compound	symmetry	case	theory	work function φ [eV]
(100)-oriented SrRh2Zn2 surface	I4/mmm	10.6 Å thick	PBEsol	4.03